First-principles data

We ran ωB97M-V//ωB97X-D3(BJ) on gaseous AlH(NMe2) (name: (dimethylamido)hydridoaluminium) and found that its contribution of aluminum 3p atomic orbitals to the molecular orbital holding the excess electron in the relaxed anion is 49 %, its contribution of aluminum 3s atomic orbitals to the molecular orbital holding the excess electron in the relaxed anion is 33 %, its contribution of hydrogen 1s atomic orbitals to the molecular orbital holding the excess electron in the relaxed anion is 11 % and its r.m.s. radius of the attached electron's orbital in the geometry-optimised anion is 2.0 angstrom.
We ran ωB97M-V//ωB97X-D3(BJ) on gaseous AlMe(NEtMe) (name: (ethylmethylamido)(methyl)aluminium) and found that its contribution of aluminum 3p atomic orbitals to the molecular orbital holding the excess electron in the relaxed anion is 38 %, its contribution of aluminum 3s atomic orbitals to the molecular orbital holding the excess electron in the relaxed anion is 37 %, its contribution of carbon 2p atomic orbitals to the molecular orbital holding the excess electron in the relaxed anion is 9 %, its excess-electron orbital weight outside the occupied free-atom shells (relaxed anion) is 7 % and its r.m.s. radius of the attached electron's orbital in the geometry-optimised anion is 2.1 angstrom.